First-principles data

- Bi$_2$SbAs$_3$ (space group Pmmn, #59): r2SCAN+rVV10 bandwidth of hyperbolic dispersion 0.00 eV, average interband ε₂ between 800 and 2500 nm 181
- EuInN (space group P4/nmm, #129): DFT-r2SCAN bandwidth of hyperbolic dispersion 0.50 eV, average interband ε₂ between 800 and 2500 nm 22